According to PET-MAD-S 1.6 (machine-learned potential), ordered Mg₀.₅Zn₀.₅LaGe (space group Immm, no. 71) (remark: without LO-TO splitting) has a highest-frequency Γ mode without LO–TO splitting of 242 1/cm.

At the PET-OMat-S (machine-learned potential) level, Sc3Li4Si4 (space group Immm) (remark: without LO-TO splitting) shows a highest-frequency Γ mode without LO–TO splitting of 536 1/cm.

According to SevenNet-0+D3(BJ) (machine-learned potential), Na₃MnO₄ (space group I4̄2m, no. 121) (remark: without LO-TO splitting) has a highest-frequency Γ mode without LO–TO splitting of 701 1/cm.

According to PBEsol, ScHfBi (space group P4/nmm, no. 129) (remark: without LO-TO splitting) has a highest-frequency Γ mode without LO–TO splitting of 209 1/cm.

At the vdW-DF-C09 level, LiNbSe₃ (space group R3̄, no. 148) (remark: without LO-TO splitting) shows a highest-frequency Γ mode without LO–TO splitting of 305 1/cm.

At the PBEsol level, Sc₃AuIn₂ (space group P4/mmm, no. 123) (remark: without LO-TO splitting) shows a highest-frequency Γ mode without LO–TO splitting of 219 1/cm.

According to MACE-MPA-0 (machine-learned potential), Mg₇Se₅Te₂ (space group R3m, no. 160) (remark: without LO-TO splitting) has a highest-frequency Γ mode without LO–TO splitting of 302 1/cm.

At the PET-OMat-S (machine-learned potential) level, Ge₂SnSSe₂ (space group Imm2, no. 44) (remark: without LO-TO splitting) shows a highest-frequency Γ mode without LO–TO splitting of 212 1/cm.